Computed values

vdW-DF-cx run on GeSb2Se4 [R3m], sheet, 1 layer (remark: doubtful) finished: ionisation energy = 5.67 eV
PBEsol run on Ti3Ag [Pm-3m, no. 221] finished: length of lattice vector a = 4.037 Å, ρ_calc = 6.348 g cm⁻³, mean nearest-neighbour (NN) spacing = 2.854 Å, shortest interatomic contact = 2.854 Å
PBEsol run on (001)-oriented HfVO4 surface [P21/c, no. 14], film thickness 5.1 Å finished: surface formation energy = 1.09 J m-2
HSE06 run on (100)-oriented ScNbSi2 surface [Pmn21, no. 31], film thickness 3.7 Å (remark: doubtful: the step to a band edge, which was taken from another method's bands, may not hold here) finished: theoretical band gap = 0.24 eV
r2SCAN+SOC run on WB4 [Immm], neutral W vacancy, under +1.5% of biaxial strain in the (001) plane, 40-atom cell, W-rich (remark: doubtful: it includes the strain energy of another functional's geometry) finished: formation energy = 4.46 eV
PBE run on (010)-oriented HfPtSi2 surface [Pmn21, no. 31], film thickness 22.8 Å finished: vacuum work function = 3.74 eV
r2SCAN+rVV10 run on Sb4Se3S3 [P2/m, no. 10], atomically thin sheet, 1-layer-thick film finished: ΔEf = -0.23 eV atom⁻¹
PBE run on 4H-Ag, substitutional Pt (PtAg) (site 2 of 2), 1 of 36 replaced finished: density of states within about 0.4 eV of the Fermi energy = 0.298 states/eV per atom
PBE run on ZrNbN2 [P-6m2], (11-20) surface, 4.6 Å film finished: density of states within about 0.2 eV of the Fermi energy = 0.786 states/eV per atom
PBE run on Nb2SnPtS8, atomically thin sheet finished: mean nearest-neighbour (NN) spacing = 2.466 Å, thickness d from the bottommost to the topmost atom = 2.922 Å, length of lattice vector a = 7.077 Å, unit cell dimension b = 12.65 Å, mean interatomic distance between tin and its 6 nearest neighbouring atoms = 2.602 Å, mean interatomic distance between platinum and its 6 nearest neighbouring atoms = 2.438 Å
PBE run on AuBe5-type LuCu5, neutral Cu antisite on the Lu site (CuLu), 24 atoms per supercell finished: density of states within about 0.4 eV of the Fermi energy = 0.437 states/eV per atom
PBEsol run on (11-20)-oriented CuTaO3 surface [R-3c, no. 167], film thickness 7.8 Å finished: CBM depth below vacuum = 4.36 eV
PBEsol run on Fe6Co2PtNi3 [Amm2, no. 38], Ru replacing Fe (RuFe) (site 2 of 3), 16.7% Ru-doped (remark: doubtful) finished: density of states within about 0.4 eV of the Fermi energy = 1.125 states/eV per atom
PBE+D3 run on In3AsP2 [Cmc21] finished: effective mass of electrons = 0.03 m_0
HSEsol run on HfSn3Se8, atomically thin sheet finished: theoretical band gap = 0.91 eV
PBEsol run on WS2, atomically thin sheet finished: CBM depth below vacuum = 3.95 eV
PBEsol run on (10-11)-oriented ilmenite-type NaNbO3 surface [R-3, no. 148], film thickness 13.3 Å finished: CBM depth below vacuum = 2.69 eV
PBEsol run on (110)-oriented CsCl-type CsBr surface, film thickness 15.0 Å finished: ionisation energy = 5.24 eV; vs measured: CsBr (Pm-3m): ionisation energy = 7.29 eV (photoelectric threshold)
PET-OMat-S (machine-learned potential) run on (11-20)-oriented GaAlN2 surface [R-3m, no. 166], film thickness 8.8 Å finished: surface formation energy = 2.24 J m-2
PBEsol run on Mn3Ir, (0001) film, about 8 Å thick, with Mg for the outermost Mn finished: mean nearest-neighbour (NN) spacing = 2.443 Å, thickness d from the bottommost to the topmost atom = 6.952 Å, substituent–host NN distance in the slab = 2.639 Å
PBEsol run on TiGaCl6, neutral Ti vacancy defect (VTi) in a sheet, 32 atoms per supercell finished: theoretical max. energy gap near EF = 1.937 eV, theoretical energy gap between occupied and unoccupied states = 1.937 eV
vdW-DF-C09 run on Zr4TiC5 [C2/m, no. 12], neutral C vacancy defect (VC) (next to 1 Ti and 5 Zr), 30-atom supercell, elemental reference states (remark: doubtful: it includes the strain energy of another functional's geometry) finished: formation energy = 1.35 eV
PBE run on Ge2Si3C3Sn2 [R3m], (11-20) surface, 7.3 Å film finished: ionisation energy = 4.46 eV
PBEsol run on Sn2SSe [R-3m], (11-20) surface, 8.4 Å film (remark: doubtful: it includes the strain energy of another functional's geometry) finished: surface formation energy = 0.29 J m-2